1. α-alumina (#167), Al-site Zr adjacent to Al-site Y, charge 0, spin 1/2, about C3 symmetry, nucleus: Al with 6 O at 1.82 to 1.99 Å, 2.91 Å from the atom with the most spin, mean of 3 alike: HSE (remark: the isotropic part lacks core polarization) isotropic ²⁷Al hyperfine coupling a 5.30 MHz, axial ²⁷Al hyperfine coupling b (A∥ = a + 2b) 0.49 MHz
2. w-aluminum nitride, Al-site Mn, charge 0, spin 2, about C3v symmetry, nucleus: Al with 4 N at 1.88 to 1.91 Å, 3.09 Å from the atom with the most spin, mean of 3 alike: HSE (remark: the isotropic part lacks core polarization) isotropic ²⁷Al hyperfine coupling a 5.40 MHz, axial ²⁷Al hyperfine coupling b (A∥ = a + 2b) 0.78 MHz